DFT results

| Crystal | Symmetry | System | Functional | Formation energy from the elements [eV per atom] |
|---|---|---|---|---|
| InGa5P4Sb2 | Pmm2 | - | PBEsol | -0.24 |
| WMoO6 | P3m1 | P3m1 order with 67% unlike pairs | r2SCAN | -2.19 |